Simulation summary

PBEsol on HSE06 geometries predicts that a vacant Al site complexed with substitutional Hf on the Al site in α-Al2O3 (charge +1, spin 3/2, about C1 symmetry, nucleus: O with 4 Al at 1.88 to 2.05 Å, 5.12 Å from the atom with the most spin) (remark: the ground state is unsure) has an isotropic ¹⁷O hyperfine coupling a of -6.83 MHz, an axial ¹⁷O hyperfine coupling b (A∥ = a + 2b) of -11.8 MHz, a quadrupole coupling eQVzz/h of ¹⁷O of -1.73 MHz and a net spin on the atom (in its Voronoi cell) of 0.217 electrons.

DD-PBE0 on HSE06 geometries predicts that substitutional Cr on the Zr site in m-ZrO2 (charge -2, spin 2, about C1 symmetry, nucleus: O with 3 Zr at 2.07 to 2.16 Å, 2.78 Å from the atom with the most spin) has an isotropic ¹⁷O hyperfine coupling a of -4.48 MHz, an axial ¹⁷O hyperfine coupling b (A∥ = a + 2b) of -0.72 MHz, a quadrupole coupling eQVzz/h of ¹⁷O of -0.69 MHz and a net spin on the atom (in its Voronoi cell) of 0.021 electrons.

DD-PBE0 on HSE06 geometries gives substitutional Ti on the Hf site complexed with substitutional Ca on the Hf site in monoclinic HfO2 (charge -1, spin 1/2, about C1 symmetry, nucleus: O with 1 Ti at 1.87 Å, 1 Hf at 2.12 Å and 1 Ca at 2.53 Å, 2.16 Å from the atom with the most spin) (remark: this charge is never the stable one) an isotropic ¹⁷O hyperfine coupling a of -48.2 MHz, an axial ¹⁷O hyperfine coupling b (A∥ = a + 2b) of -64.0 MHz, a quadrupole coupling eQVzz/h of ¹⁷O of -6.16 MHz and a net spin on the atom (in its Voronoi cell) of 0.400 electrons.

hybrid DFT (HSE06) predicts that substitutional Zn on the Ga site complexed with substitutional C on the O site in beta-Ga2O3 (charge 0, spin 1/2, on the Ga site with 4 O at a mean 1.84 Å and the O site with 3 Ga at a mean 1.87 Å, about C1 symmetry, nucleus: O with 1 Zn at 1.95 Å and 3 Ga at 1.97 to 2.02 Å, 2.92 Å from the atom with the most spin) has an isotropic ¹⁷O hyperfine coupling a of -13.9 MHz, an axial ¹⁷O hyperfine coupling b (A∥ = a + 2b) of -5.65 MHz, a quadrupole coupling eQVzz/h of ¹⁷O of -0.55 MHz, a field-gradient asymmetry η of 0.36, a net spin on the atom (in its Voronoi cell) of 0.032 electrons and a net s spin on the atom (in its PAW sphere) of 0.002 electrons.